DFT results

| Crystal | Space group | Case | Method | Remark | Result |
|---|---|---|---|---|---|
| TaTiW$_{2}$ | #10 | $\mathrm{Bi_{W}}$, doped with 25% bismuth | PBEsol | - | near-Fermi-level density of states (DOS, window half-width ≈ 0.4 eV) 0.791 states/eV per atom |
| GeSi$_{2}$O$_{6}$ | #5 | neutral $\mathrm{V_{O}}$ (site 1 of 3), 36-atom host supercell, chemical potentials taken from the elemental phases | WC | doubtful: it includes the strain energy of another functional's geometry | E$_{f}$ 3.86 eV |
| TaVW$_{2}$O$_{11}$ | #160 | - | PBE+D3(BJ) | - | density 5.720 g/cm3; mean nearest-neighbour distance 1.796 Å; unit cell dimension a 5.567 Å; cell parameter along the c axis 25.16 Å; average bond length from W to its 4 closest atoms 1.791 Å |
| Ga$_{4}$AlP$_{5}$ | #160 | (11-20) face, 5.8 Å slab | r2SCAN | - | electron affinity χ 4.99 eV |
| Ba$_{3}$CaTi$_{4}$O$_{12}$ | #229 | - | PBEsol+U | - | electron band mass 0.63 m₀ |
| hexagonal GeO$_{2}$ | - | $\mathrm{B_{Ge}}$, 1 in every 9 substituted | PET-OMat-S+D3(BJ) (machine-learned potential) | - | substitution energy 0.51 eV |
| Mg$_{4}$SeTe$_{3}$ | #8 | (010) face, 4.5 Å slab | PET-OMat-S (machine-learned potential) | - | surface energy σ 0.26 J m⁻² |
| delafossite CuInO$_{2}$ | - | (10-10) face, 3.8 Å slab | PBEsol | - | mean nearest-neighbour distance 1.859 Å; separation of the film's two opposite outermost atomic planes 2.804 Å; min. internuclear distance 1.720 Å |